Within DFT (PBEsol), YLu3W4N12 [C2] is found to have a cell volume per atom of 14.7 Å³ per atom.
Within hybrid DFT (HSE06), ordered YSc2In0.5Ga0.5C [I4/mmm] is found to have a cell volume per atom of 19.9 Å³ per atom.